First-principles data

1. CaGe(BO3)2 (space group R-3, rhombohedral): Boltzmann equation in r2SCAN coherence fraction κ_C/(κ_P + κ_C) at 300 K from r2SCAN BTE calculations 2.15 %, max-to-min anisotropy ratio of the phonon thermal conductivity at 300 K from r²SCAN BTE calculations 1.85, lattice thermal conductivity along the least conductive direction at 300 K (BTE, r2SCAN) 8.37 W m-1 K-1, r2SCAN BTE mode-averaged phonon linewidth normalized by frequency at 300 K 1.09 %, average lattice thermal conductivity at 300 K (r2SCAN) 13.09 W m-1 K-1
2. CdGeO3 (space group C2/c): Boltzmann equation in r2SCAN coherence fraction κ_C/(κ_P + κ_C) at 300 K from r2SCAN BTE calculations 9.51 %, max-to-min anisotropy ratio of the phonon thermal conductivity at 300 K from r²SCAN BTE calculations 1.52, minimum over directions of the r2SCAN lattice thermal conductivity (LTC) at 300 K 3.03 W m-1 K-1, r2SCAN BTE mode-averaged phonon linewidth normalized by frequency at 300 K 2.28 %, Tr(κ_L)/3 at 300 K from DFT (r2SCAN) and the Boltzmann transport equation 3.61 W m-1 K-1
3. Mg2GeO4 (space group Fd-3m): Boltzmann equation in r2SCAN coherence fraction κ_C/(κ_P + κ_C) at 300 K from r2SCAN BTE calculations 2.01 %, max-to-min anisotropy ratio of the phonon thermal conductivity at 300 K from r²SCAN BTE calculations 1.00, lattice thermal conductivity along the least conductive direction at 300 K (BTE, r2SCAN) 34.19 W m-1 K-1, r2SCAN BTE mode-averaged phonon linewidth normalized by frequency at 300 K 0.76 %, average lattice thermal conductivity at 300 K (r2SCAN) 34.19 W m-1 K-1
4. NaLaScSbO6 (space group Pc, monoclinic): Boltzmann equation in r2SCAN coherence fraction κ_C/(κ_P + κ_C) at 300 K from r2SCAN BTE calculations 13.82 %, max-to-min anisotropy ratio of the phonon thermal conductivity at 300 K from r²SCAN BTE calculations 1.10, lattice thermal conductivity along the least conductive direction at 300 K (BTE, r2SCAN) 3.33 W m-1 K-1, r2SCAN BTE mode-averaged phonon linewidth normalized by frequency at 300 K 2.55 %, average lattice thermal conductivity at 300 K (r2SCAN) 3.51 W m-1 K-1